First-principles data

Crystal  Symmetry  Functional  Superconducting critical temperature Tc at μ* = 0.10 [K]  Superconducting critical temperature Tc at μ* = 0.16 [K]
GaAu2Mg  #194  DFT (r2SCAN)  0.00  0.00
Ru3Ta  #139  PBEsol with spin–orbit coupling  6.2  3.1
Zn4Rh2La  #136  DFT (r2SCAN)  0.34  0.00
InPtTh  #189  PBEsol with spin–orbit coupling  0.26  0.00
Ti3Se  #63  DFT (r2SCAN)  1.8  0.41
Y2B3C2  #65  DFT (r2SCAN)  6.0  2.1
TiW3  P4/mmm  DFT (r2SCAN)  1.7  0.43
ScGe  #63  DFT (r2SCAN)  0.00  0.00
Ba2PtCu  R3m  PBEsol with spin–orbit coupling  0.13  0.00
W7Ta  #229  DFT (r2SCAN)  0.00  0.00
InCu4Ca  #216  DFT (r2SCAN)  0.24  0.00
SnAgLu  #189  PBEsol with spin–orbit coupling  0.00  0.00
MgRh4Ga3  R-3m  DFT (r2SCAN)  0.00  0.00
TiP-type ZrAs  P63/mmc  DFT (r2SCAN)  0.00  0.00
AuPt2Mg3  #123  PBEsol with spin–orbit coupling  0.00  0.00
AlNi4Y  #65  DFT (r2SCAN)  0.00  0.00
CaYPt2  P4/mmm  PBEsol with spin–orbit coupling  0.00  0.00
PtSbS  #198  DFT (r2SCAN)  3.9  1.7
Sc5GeS5  #12  DFT (r2SCAN)  0.00  0.00
rock-salt HfC  #225  DFT (r2SCAN)  0.00  0.00
Y3Ni6Ga2  Im-3m  DFT (r2SCAN)  0.72  0.00
Pd5Ca4P5  #63  DFT (PBEsol)  0.60  0.00
B2 AuMg  #221  DFT (r2SCAN)  0.30  0.00
L12 ScPt3  Pm-3m  PBEsol with spin–orbit coupling  0.00  0.00